Calculated properties

ωB97X-D3(BJ) predicts that gaseous TeF2⁻ (doublet, anion of: tellurium difluoride) has a Te-F distance (center to ligand) of 2.091 Å and a F-Te-F angle of 180 degrees. PBE0-D3(BJ) gives the gas-phase reaction [GaMe2(SH)]2 → 2 GaMe2(SH) (remark: not checked against measurements) a dissociation enthalpy at 298 K of 126.4 kJ/mol and a reaction entropy at 298 K and 1 bar of 213 J/(mol K). r²SCAN+rVV10 predicts that m-HfO₂ (P21/c) with Ce on 12.5% of cation sites, layered dopant ordering in contiguous cation planes normal to the polar-phase c axis (no applied stress or strain, modeled with a Hf₂₈Ce₄O₆₄ cell) (remark: not checked against measurements) has a calculated band gap (counting any defect levels) of 2.3 eV. ωB97M-V//PBE0-D3(BJ) gives the gas-phase reaction InH3(SMe2) → InH3 + Me2S (remark: this method missed its lab check) a bond dissociation enthalpy at 298 K of 64.2 kJ/mol, a Gibbs energy of reaction at 298 K and 1 bar of 26 kJ/mol, a Gibbs energy of reaction at 500 K and 1 bar of -1 kJ/mol and a Gibbs energy of reaction at 700 K and 1 bar of -27 kJ/mol. BEEF-vdW on rescaled rev-vdW-DF2 geometries gives Mg in place of one Cu atom in the top plane of the Cu(111) surface (remark: the same calculation in rev-vdW-DF2 missed its lab check on pure metals) a substitution energy (Mg taken from solid Mg, Cu returned to solid Cu) of -0.50 eV and a segregation energy (from the like site 4.1 Å deep, negative if this site is favored) of -0.37 eV. r²SCAN+rVV10 gives the etch step (*Ge)SiI3 + HF(g) + H2O(g) → *GeH + H2O(g) + SiI3F(g) (HF breaking the last Si-Ge back bond, with H2O as the proton's relay) on Ge(111), with one H on each top Ge atom (1.25 nm² cell) a change in the cell's outward dipole (after the step, with any gaseous product gone, from the surface before the step) of 0.15 e Å. r²SCAN ΔSCF on r²SCAN+rVV10 geometries predicts that a C atom (bonded to 3 H and Si; one of 3 alike) of intact adsorbed SiHMe3 on NiAl(110) (clean surface) (coverage = 1.08/nm2) (remark: its lab check passed, but had no case like this; the hole is probably overscreened in this small cell) has a core-level C 1s binding energy (from the Fermi level, calibrated to one measured line) of 284.44 eV. scalar-relativistic Hartree-Fock predicts that an isolated pair of neutral Na and Bi atoms (lowest electronic state found, relative to the separate atoms) (remark: not checked against measurements; lacks spin-orbit coupling, which matters here) has an interaction energy (2.6 Å apart) of 0.207 eV.